DFT results

| compound | symmetry | system | functional | result | lab value |
|---|---|---|---|---|---|
| V10PtRh | Pmma, orthorhombic | 2/2 SL | HSE06 | calculated VBM–CBM gap 0.00 eV | - |
| β-cristobalite SiO2 | I-42d, tetragonal | - | r²SCAN | electron band mass 0.55 m_0 | SiO2 (amorphous): electron mass = 0.5 m_e (film, tunnelling effective mass, thermally grown thin oxide, Fowler-Nordheim tunnelling) |